Relaxed structures from a DFT study of interstitial O near the interface of amorphous Al2O3 on β-Ga2O3(-201)

They can include metastable forms and reference structures, such as a clean host or a free molecule. Learned potentials proposed many of the starting structures, and made any amorphous part.

A periodic cell (Al96Ga120O325, charge -2), relaxed in HSE06:
541
Lattice="10.9108 10.5813 0 -10.2616 10.5813 0 0 0 25.3893" pbc="T T T"
Al 0.455 9.933 0.013
Al 0.788 20.503 0.018
Ga -4.623 8.676 0.114
Ga 5.973 8.679 0.109
Ga 3.673 6.65 0.208
Ga 4.01 17.207 0.245
Ga -0.391 12.834 0.338
Ga -0.719 2.229 0.364
Ga 1.68 4.226 0.433
Ga -2.438 10.727 0.411
Ga 8.144 10.723 0.415
Ga 2.033 14.8 0.461
O 3.372 4.846 0.802
O -5.13 6.932 0.768
O 5.447 6.931 0.754
O 3.712 15.415 0.844
O 0.405 5.516 1.046
O 7.635 9.045 0.979
O -2.983 9.076 1.013
O 0.987 2.653 1.059
O -2.188 6.139 1.143
O -5.817 9.948 1.102
O 4.764 9.949 1.068
O 1.307 13.235 1.066
O 0.737 16.076 1.065
O 9.922 11.022 1.159
O -0.68 11.051 1.161
O 6.978 12.025 1.24
O -6.372 12.483 1.238
O -4.051 14.594 1.157
O 6.517 14.598 1.183
O -1.855 16.696 1.16
O 2.602 7.691 1.26
O -0.107 8.497 1.285
O -8.729 10.412 1.309
O 1.823 10.42 1.282
O -3.61 12.015 1.258
O 4.219 12.486 1.256
O 2.95 18.258 1.293
O 0.249 19.046 1.293
O -1.806 3.383 1.371
O -1.443 13.957 1.414
Ga -4.135 5.871 2.026
Ga -3.809 16.459 2.001
Ga 3.217 9.279 2.115
Ga -5.926 14.34 2.079
Ga 1.033 7.195 2.232
Ga -1.899 8.02 2.163
Ga -7.365 9.264 2.171
Ga -8.186 12.173 2.228
Ga 2.395 12.174 2.207
Ga 4.685 14.323 2.153
Ga -1.555 18.589 2.16
Ga 1.378 17.756 2.256
Ga -5.192 11.366 2.422
Ga -1.219 4.943 2.455
Ga 5.383 11.41 2.483
Ga -2.987 13.473 2.484
Ga 7.574 13.474 2.519
Ga -0.874 15.515 2.486
Ga 0.25 10.107 2.606
Ga 0.601 20.677 2.618
O 2.757 3.215 3.134
O 4.931 5.312 3.102
O 7.123 7.342 3.111
O -3.467 7.366 3.136
O 5.26 15.904 3.13
O -0.689 6.73 3.225
O 3.579 10.933 3.224
O 3.071 13.778 3.155
O -2.917 4.659 3.335
O -6.936 10.959 3.298
O -4.752 13.1 3.335
O -0.352 17.275 3.259
O 2.076 6.03 3.4
O -6.287 8.173 3.423
O 4.285 8.178 3.374
O 1.463 8.826 3.387
O -1.333 9.447 3.437
O 9.281 9.414 3.409
O 6.513 10.193 3.367
O 5.857 13.092 3.399
O -2.586 15.202 3.365
O 2.411 16.593 3.438
O 1.831 19.398 3.402
O 0.632 1.074 3.453
O -0.058 3.916 3.507
O -4.123 10.245 3.507
O 0.947 11.647 3.479
O 8.692 12.306 3.529
O -1.929 12.335 3.6
O 0.275 14.492 3.572
Ga 3.779 6.499 3.943
Ga 1.649 4.362 4.04
Ga -4.592 8.525 4.028
Ga 5.987 8.527 3.955
Ga 4.115 17.07 3.988
Ga -0.571 2.259 4.145
Ga 8.139 10.656 4.099
Ga 1.996 14.923 4.096
Ga -2.465 10.674 4.164
Ga -0.248 12.835 4.16
Ga -0.829 6.915 5.099
Ga 3.429 11.082 5.083
Ga -0.48 17.44 5.14
Ga -2.988 4.777 5.2
Ga 1.356 8.949 5.23
Ga -7.047 11.08 5.165
Ga -4.869 13.216 5.201
Ga -2.679 15.332 5.218
Ga 1.731 19.514 5.25
O 5.182 11.329 5.375
Ga 5.835 13.054 5.463
O -1.274 5.24 5.644
O 0.854 7.276 5.714
O -7.485 9.399 5.733
O 3.038 9.406 5.71
O -5.34 11.521 5.707
O -3.169 13.644 5.747
O 7.577 13.653 5.671
O -0.968 15.759 5.719
O 1.209 17.83 5.725
O 3.674 6.598 5.848
O 5.854 8.636 5.84
O 1.536 4.502 5.902
O -4.703 8.688 5.909
O 7.993 10.706 5.905
O 4.021 17.147 5.888
O 0.561 20.73 5.943
O -0.595 2.431 5.957
O -4.147 5.942 5.976
O -1.969 8.055 5.967
O 0.211 10.165 5.998
O -2.561 10.83 6.002
O -8.155 12.28 5.969
O 2.413 12.279 6.013
O -0.368 12.957 6.006
O 4.626 14.339 6.008
O -6.013 14.409 5.952
O 1.863 15.039 5.957
O -3.831 16.513 5.961
O -1.631 18.59 5.962
Ga 6.2 10.393 6.77
Ga -0.232 4.168 6.898
Ga 4.863 5.377 6.946
Ga 1.913 6.241 6.943
Ga 4.078 8.343 6.919
Ga 9.229 9.62 6.939
Ga 0.485 1.151 6.957
Ga 2.691 3.242 6.976
Ga -3.516 7.461 6.993
Ga 7.064 7.482 6.953
Ga -6.475 8.329 6.96
Ga -1.346 9.582 7.004
Ga -4.321 10.468 6.981
Ga 0.847 11.71 7.013
Ga -2.14 12.601 7.02
Ga 3.082 13.802 7.044
Ga 0.063 14.713 6.995
Ga 5.23 15.901 6.989
Ga 2.254 16.798 6.97
Ga 8.341 12.693 7.237
O 6.417 12.194 7.267
O -1.737 3.734 7.91
O 2.525 7.784 7.943
O 4.691 9.889 7.907
O 9.653 11.363 7.91
O 2.839 18.376 7.949
O 0.969 2.933 7.983
O 3.126 5.033 7.978
O 0.383 5.688 7.978
O -5.304 7.12 7.999
O 5.274 7.124 7.963
O -3.123 9.229 8.005
O 7.411 9.256 7.958
O -5.871 9.894 7.971
O -0.938 11.358 8.017
O -3.704 12.022 8.002
O 1.259 13.479 8.017
O -1.518 14.154 8.005
O 3.446 15.605 8.016
O 0.677 16.249 7.994
O -0.308 8.522 8.236
O 1.883 10.645 8.241
O -8.714 10.655 8.187
O -6.513 12.769 8.207
O -4.352 14.894 8.215
O -2.174 17.003 8.219
O -0.002 19.116 8.19
O -2.503 6.421 8.272
O 6.26 14.882 8.267
O 4.091 12.8 8.35
Ga -7.029 11.093 8.746
Ga -0.796 6.834 8.792
Ga 1.392 8.962 8.778
Ga 3.597 11.097 8.766
Ga -4.842 13.223 8.79
Ga -2.671 15.341 8.799
Ga -0.48 17.447 8.773
Ga 1.682 19.572 8.751
Ga -2.958 4.706 8.863
Ga 5.937 13.119 8.854
O 7.799 12.652 9.141
Ga 0.764 3.055 9.837
Ga 2.981 5.152 9.846
Ga 5.17 7.255 9.83
Ga 7.324 9.387 9.822
Ga 9.296 11.653 9.822
Ga -5.413 7.242 9.867
Ga -3.242 9.361 9.867
Ga -1.063 11.491 9.872
Ga 1.122 13.627 9.874
Ga 3.326 15.725 9.886
O 0.207 1.387 10.334
O 2.479 3.478 10.393
O 4.673 5.588 10.424
O -3.728 7.69 10.442
O 6.854 7.7 10.403
O -1.552 9.811 10.422
O 8.996 9.871 10.366
O 0.629 11.942 10.418
O 2.8 14.067 10.456
O 5.007 16.165 10.47
O -6.586 8.437 10.629
O 4.013 8.437 10.621
O 1.261 9.085 10.639
O -4.408 10.571 10.619
O 6.178 10.587 10.64
O -7.162 11.233 10.608
O 3.445 11.197 10.643
O -2.223 12.693 10.639
O -0.046 14.825 10.637
O -0.597 17.591 10.641
O 1.557 19.697 10.616
O -0.365 4.235 10.697
O -3.076 4.853 10.738
O 1.842 6.343 10.668
O -0.904 6.985 10.671
O -4.963 13.355 10.652
O -2.785 15.477 10.666
O 2.16 16.925 10.676
O 5.641 13.335 10.754
O 8.637 12.475 11.404
Ga -5.978 9.997 11.617
Ga 4.642 9.98 11.643
Ga -8.995 10.917 11.575
Ga 1.688 10.863 11.629
Ga -3.787 12.111 11.643
Ga -6.743 13.002 11.642
Ga -0.217 19.395 11.622
Ga 0.281 5.77 11.698
Ga -2.7 6.632 11.722
Ga 2.464 7.877 11.662
Ga -0.501 8.732 11.666
Ga 3.869 12.998 11.681
Ga -1.595 14.246 11.657
Ga -4.56 15.116 11.699
Ga 0.576 16.373 11.673
Ga -2.372 17.228 11.684
Ga 2.752 18.483 11.661
Ga -1.877 3.712 11.848
Ga 6.785 12.09 11.769
Ga 6.027 15.099 11.762
O -7.748 9.647 12.646
O 0.115 10.293 12.62
O 10.629 10.373 12.594
O -8.295 12.413 12.608
O 2.298 12.398 12.639
O -1.744 18.767 12.635
O -4.28 6.106 12.708
O -2.07 8.193 12.659
O 2.872 9.603 12.682
O -5.54 11.769 12.708
O -3.331 13.889 12.735
O -6.128 14.545 12.656
O 4.421 14.562 12.695
O -3.937 16.656 12.689
O -1.473 5.462 12.828
O 0.684 7.54 12.795
O -4.93 8.94 12.842
O -2.75 11.039 12.841
O 5.019 11.753 12.77
O -0.558 13.168 12.837
O -1.149 16.014 12.764
O 0.987 18.163 12.766
O 1.337 4.716 12.879
O 5.666 8.899 12.857
O 7.209 13.97 12.872
O 1.59 15.286 12.872
O 3.469 6.859 12.957
O 3.758 17.456 12.97
O -0.82 2.771 13.134
O 7.679 11.006 13.076
Ga 9.419 11.634 13.185
Ga -1.047 11.485 13.341
Ga -3.238 9.362 13.406
Ga 1.139 13.594 13.383
Ga 0.912 3.041 13.478
Ga 3 5.168 13.468
Ga -5.448 7.294 13.465
Ga 5.163 7.262 13.475
Ga 7.354 9.29 13.472
Ga 3.263 15.757 13.464
Al 2.795 9.722 14.449
Al -7.813 9.775 14.409
Al -5.589 11.803 14.509
Al -3.366 13.97 14.53
Al -1.468 5.506 14.648
Al 0.559 7.633 14.606
Al 4.982 11.799 14.566
Al 7.162 14.013 14.637
Al -1.12 16.09 14.585
Al 0.867 18.255 14.574
O -6.154 10.175 14.934
O 4.44 10.155 14.976
O -3.959 12.348 14.994
O 0.178 5.971 15.135
O -8.961 10.881 15.139
O 6.574 12.393 15.104
O -1.708 14.466 15.07
O 0.507 16.589 15.114
O 2.466 18.862 15.138
O -2.098 3.925 15.194
O 2.158 8.229 15.169
O 1.614 10.811 15.153
O -1.179 11.556 15.182
O 9.394 11.613 15.155
O 1.045 13.47 15.211
O -4.579 15.116 15.217
O 0.844 3.018 15.317
O 2.913 5.063 15.277
O -2.589 6.704 15.348
O -5.266 7.408 15.313
O 5.339 7.366 15.323
O 7.254 9.45 15.308
O -3.331 9.505 15.252
O 5.939 15.171 15.277
O 3.166 15.632 15.274
O -2.243 17.263 15.316
O -0.604 8.751 15.404
O -6.71 12.897 15.372
O 3.828 12.901 15.39
O -0.285 19.361 15.385
Al -3.814 16.661 15.93
Al -4.175 6.125 15.973
Al -8.38 12.32 16.044
Al 2.167 12.284 16.01
Al 10.495 10.401 16.11
Al -2.95 11.259 16.103
Al 7.661 11.26 16.089
Al -6.184 14.488 16.107
Al 4.359 14.5 16.128
Al -0.96 2.731 16.222
Al 5.566 9.043 16.194
Al -5.038 9.077 16.153
Al -0.081 10.351 16.161
Al -0.614 13.316 16.2
Al 1.35 5.107 16.435
Al -2.135 8.3 16.427
Al 8.464 8.324 16.441
Al 1.685 15.774 16.451
Al 2.648 18.925 16.935
Al 2.329 8.292 16.973
O 0.102 1.386 17.115
O -4.63 10.715 17.058
O 5.962 10.68 17.095
O 0.43 11.948 17.122
O -2.283 12.846 17.057
O 8.303 12.81 17.131
O -0.133 4.182 17.215
O -1.878 10.206 17.233
O 8.725 10.204 17.224
O 0.238 14.761 17.179
O -3.856 8.077 17.334
O 3.936 9.028 17.275
O -6.65 9.062 17.252
O 1.83 17.397 17.343
O 2.658 4.163 17.433
O -3.676 5.264 17.426
O 1.495 6.764 17.351
O 6.749 8.048 17.358
O -3.323 15.827 17.396
O 1.351 20.058 17.431
O 1.029 9.446 17.454
O 2.919 11.6 17.549
O 2.986 14.807 17.458
O -7.665 11.62 17.568
O -1.291 7.2 17.715
O -5.16 14.111 17.676
O 5.412 14.098 17.697
O -0.947 17.784 17.709
Al -6.178 10.722 17.917
Al 4.407 10.706 17.926
Al -3.278 13.993 18.08
Al 7.285 13.985 18.115
Al -9.212 11.009 18.277
Al 1.394 10.994 18.282
Al -2.383 5.946 18.375
Al -2.054 16.541 18.359
Al 3.812 4.118 18.729
Al 0.319 7.411 18.685
Al 0.657 18.013 18.691
Al -2.474 11.118 18.81
Al 8.116 11.147 18.79
Al 4.14 14.708 18.751
Al -0.392 4.105 18.936
Al -0.037 14.696 18.91
O -2.143 4.261 19.007
O -1.787 14.848 18.972
Al -3.966 8.272 19.108
Al 6.634 8.28 19.12
O -3.634 12.501 19.161
O 6.934 12.502 19.195
O 0.096 5.749 19.567
O 2.108 7.907 19.623
O 0.449 16.332 19.558
O 2.425 18.491 19.64
O 4.171 5.564 19.665
O -3.113 6.814 19.728
O -5.669 8.346 19.71
O 4.929 8.346 19.718
O -3.044 9.632 19.698
O 7.553 9.646 19.692
O -5.892 11.028 19.664
O 4.672 11.028 19.676
O 4.497 16.15 19.691
O -2.777 17.391 19.726
O 0.452 2.879 19.869
O -0.282 8.583 19.918
O -9.103 10.762 19.947
O -1.127 11.265 19.885
O 9.463 11.277 19.877
O 0.779 13.462 19.864
O 0.042 19.173 19.922
O 1.48 10.756 19.953
O -6.779 13.524 20.005
O 3.799 13.528 20.02
Al 3.613 7.182 20.114
Al 3.93 17.765 20.131
Al 5.526 12.65 20.296
Al -5.044 12.65 20.275
Al 1.931 3.066 20.82
Al 1.23 9.102 20.841
Al -6.175 9.718 20.793
Al 4.411 9.714 20.8
Al 2.249 13.649 20.83
Al 1.553 19.698 20.843
Al -0.071 1.278 20.9
Al -1.53 9.604 20.858
Al 9.053 9.619 20.854
Al 0.255 11.854 20.899
O -4.455 14.299 20.971
O 6.123 14.3 20.997
Al 5.025 5.298 21.339
Al 0.314 5.817 21.311
Al 0.646 16.4 21.308
Al -2.605 6.495 21.396
Al 5.348 15.881 21.363
Al -2.275 17.078 21.397
O 1.658 4.657 21.667
O 1.982 15.237 21.682
O -1.358 5.235 21.838
O -6.493 6.871 21.812
O 4.094 6.863 21.795
O -7.671 9.432 21.766
O 2.912 9.427 21.766
O -1.027 15.814 21.836
O -1.941 8.031 21.917
O 0.007 10.239 21.911
O -1.614 18.612 21.921
O 0.337 20.826 21.908
O 1.569 1.823 21.955
O 0.902 7.317 21.996
O -4.858 12.057 21.971
O 5.718 12.055 21.988
O 1.884 12.404 21.962
O 1.228 17.892 22.011
O -4.181 6.242 22.083
O 6.406 6.236 22.069
O -5.043 9.324 22.077
O 5.543 9.322 22.084
O -1.095 2.207 22.238
O -0.78 12.787 22.231
O -2.445 10.543 22.315
O 8.146 10.549 22.311
Al -4.102 10.65 22.746
Al 6.49 10.651 22.748
O 4.284 4.407 22.762
Al 5.484 7.645 22.818
Al -5.102 7.653 22.826
Al -4.66 13.714 22.762
Al 5.931 13.712 22.789
O 4.612 14.994 22.791
Al -1.703 3.728 22.908
Al -1.38 14.311 22.899
Al 2.642 4.754 23.165
Al -1.003 11.224 23.207
Al 9.587 11.221 23.216
Al 2.968 15.334 23.182
O -3.393 3.692 23.515
O -3.077 14.276 23.491
Al -7.476 9.407 23.557
Al 3.109 9.412 23.557
Al 1.732 1.714 23.678
Al 0.982 7.37 23.726
Al -1.959 8.296 23.663
Al 2.064 12.294 23.684
Al 1.309 17.941 23.741
Al -1.633 18.864 23.671
O -3.666 7.974 23.98
O 6.916 7.956 23.974
O 2.057 3.404 24.142
O -7.206 11.112 24.099
O 3.387 11.112 24.107
O 2.2 6.134 24.199
O -0.719 7.046 24.227
O -6.304 8.171 24.186
O 4.267 8.155 24.173
O 1.526 8.953 24.246
O 2.38 13.983 24.157
O 2.532 16.71 24.223
O -0.393 17.604 24.237
O 0.555 11.607 24.347
O 1.861 19.522 24.257
O 0.242 1.012 24.353
O -0.826 4.161 24.391
O -1.174 9.729 24.39
O 9.43 9.71 24.382
O -4.994 12.995 24.406
O 5.605 12.985 24.425
O -0.522 14.715 24.408
O -4.389 10.501 24.497
O 6.218 10.489 24.498
O -2.009 12.249 24.672
O 8.598 12.232 24.669
Al -5.771 11.546 25.148
Al -3.447 13.451 25.149
Al 4.836 11.533 25.175
Al 7.151 13.446 25.187
Al -0.998 5.66 25.283
Al -0.663 16.223 25.301
